Computed values

Task: estimate the MACE-MPA-0 (machine-learned potential) result for Sr2HfSnO6 in Pmna.
Answer: highest zone-centre vibration of the computed cell 776.5 cm⁻¹

Task: estimate the DFT-PBEsol result for Cs2PdPt2Se4 in Fmmm, #69.
Answer: highest zone-centre vibration of the computed cell 245.9 cm⁻¹ and energy of mixing from Cs2Pd3Se4 and Cs2Pt3Se4 in the Fmmm structure -3.803 meV/atom

Q: What does DFT-PBE give for KRbMg4As2S2 in C222, #21?
A: The highest zone-centre vibration of the computed cell is 396.8 cm⁻¹ and the energy of mixing from RbMg2AsS and KMg2AsS in the I-4m2 structure is 1.575 meV/atom.

Q: What does DFT-PBEsol give for elpasolite Cs2NaScF6 in Fm-3m?
A: The highest zone-centre vibration of the computed cell is 480.4 cm⁻¹.

Task: estimate the r2SCAN+rVV10 result for Sb4Se3STe2 in Pm, #6.
Answer: highest zone-centre vibration of the computed cell 252.7 cm⁻¹ and energy of mixing from Sb2Se2Te and Sb2S2Te in the R-3m structure -2.445 meV/atom

Task: estimate the MACE-MPA-0 (machine-learned potential) result for α-quartz-type gallium(III) arsenate in P3121, #152.
Answer: highest zone-centre vibration of the computed cell 904.2 cm⁻¹

Task: estimate the DFT-PBEsol result for hexagonal cadmium(II) telluride.
Answer: highest zone-centre vibration of the computed cell 154.5 cm⁻¹

Q: What does PET-MAD-S 1.6+D3(BJ) (machine-learned potential) give for Sb7AsS12 in Pm, #6?
A: The highest zone-centre vibration of the computed cell is 359.9 cm⁻¹ and the energy of mixing from Sb2S3 and As2S3 in the Pnma structure is 4.633 meV/atom.

Task: estimate the SevenNet-l3i5 (machine-learned potential) result for Ba3SrSn4O12 in Im-3m, #229.
Answer: highest zone-centre vibration of the computed cell 683.1 cm⁻¹ and energy of mixing from BaSnO3 and SrSnO3 in the Pm-3m structure 0.663 meV/atom

Task: estimate the DFT-PBEsol result for In2Al2As3Sb in Pmm2, #25.
Answer: highest zone-centre vibration of the computed cell 335.6 cm⁻¹

Task: estimate the DFT (LDA) result for diamond cubic Si in Fd-3m.
Answer: highest zone-centre vibration of the computed cell 521.1 cm⁻¹

Q: What does DFT-PBE give for GaInO3 in R-3, #148?
A: The highest zone-centre vibration of the computed cell is 608.6 cm⁻¹.